{"compound": "CaMg2AsP", "space_group": "No. 156", "method": "r²SCAN", "frequency of the most intense IR-active phonon [cm-1]": 283, "integrated molar absorption coefficient of the strongest IR band [km/mol]": 693, "total IR intensity [km/mol]": 2322, "highest longitudinal-optic (LO) polar mode frequency [cm-1]": 363}
{"compound": "Ba2CoSi2O7", "space_group": "No. 113", "method": "r²SCAN+U and HSE06", "frequency of the most intense IR-active phonon [cm-1]": 878, "integrated molar absorption coefficient of the strongest IR band [km/mol]": 1655, "total IR intensity [km/mol]": 7500, "highest longitudinal-optic (LO) polar mode frequency [cm-1]": 1050}